DFT results

crystal, symmetry, experimental value, functional, remark, result
Ru2Co3Si10, I4/mmm, -, PET-OMat-S (machine-learned potential), -, elastic constant C44 81.27 GPa; Poisson's ratio (Hill) 0.344; longitudinal sound speed in the polycrystalline material 6.763 km s⁻¹; polycrystalline transverse sound velocity 3.301 km s⁻¹; θD^el 460.4 K
zinc silicon nitride, P3m1, -, PET-OMat-S (machine-learned potential), -, elastic constant C44 72.78 GPa; Poisson's ratio (Hill) 0.267; longitudinal sound speed in the polycrystalline material 7.744 km s⁻¹; polycrystalline transverse sound velocity 4.367 km s⁻¹; θD^el 654.7 K
L10 iron platinum, -, "FePt (L1_0, P4/mmm): Debye temperature = 340 K (correlated Debye model)", PET-OMat-S (machine-learned potential), -, elastic constant C44 191.1 GPa; Poisson's ratio (Hill) 0.258; longitudinal sound speed in the polycrystalline material 5.262 km s⁻¹; polycrystalline transverse sound velocity 3.005 km s⁻¹; θD^el 422.7 K
zinc germanium dinitride, P3m1, -, PET-OMat-S (machine-learned potential), -, elastic constant C44 67.68 GPa; Poisson's ratio (Hill) 0.263; longitudinal sound speed in the polycrystalline material 6.574 km s⁻¹; polycrystalline transverse sound velocity 3.727 km s⁻¹; θD^el 539.4 K
La2PbZrO6, R-3, -, SevenNet-0 (machine-learned potential), -, elastic constant C44 33.58 GPa; Poisson's ratio (Hill) 0.307; longitudinal sound speed in the polycrystalline material 4.630 km s⁻¹; polycrystalline transverse sound velocity 2.444 km s⁻¹; θD^el 317.6 K
tungsten trisulphide, P6/mmm, -, PET-OMAD-S (machine-learned potential), -, elastic constant C44 16.74 GPa
TmSc, P-6m2, -, MACE-MPA-0 (machine-learned potential), -, elastic constant C44 29.89 GPa; Poisson's ratio (Hill) 0.238; longitudinal sound speed in the polycrystalline material 3.534 km s⁻¹; polycrystalline transverse sound velocity 2.071 km s⁻¹; θD^el 227.0 K
ZnTlGe, P63mc, -, PET-MAD-S 1.6 (machine-learned potential), -, elastic constant C44 1.92 GPa
YGaN2, P4/mmm, -, PET-MAD-S 1.6 (machine-learned potential), -, elastic constant C44 113.7 GPa; Poisson's ratio (Hill) 0.227; longitudinal sound speed in the polycrystalline material 7.397 km s⁻¹; polycrystalline transverse sound velocity 4.397 km s⁻¹; θD^el 623.8 K
CsCl-type RuGa, -, -, rev-vdW-DF2, -, elastic constant C44 107.6 GPa; Poisson's ratio (Hill) 0.308; longitudinal sound speed in the polycrystalline material 5.654 km s⁻¹; polycrystalline transverse sound velocity 2.978 km s⁻¹; θD^el 412.5 K
Hg2STe, P3m1, -, PBEsol, doubtful, elastic constant C44 10.67 GPa; Poisson's ratio (Hill) 0.376; longitudinal sound speed in the polycrystalline material 2.885 km s⁻¹; polycrystalline transverse sound velocity 1.287 km s⁻¹; θD^el 139.2 K
Cd3BeSe3Te, P3m1, -, PET-OMAD-S (machine-learned potential), -, elastic constant C44 15.42 GPa; Poisson's ratio (Hill) 0.347; longitudinal sound speed in the polycrystalline material 3.699 km s⁻¹; polycrystalline transverse sound velocity 1.792 km s⁻¹; θD^el 200.9 K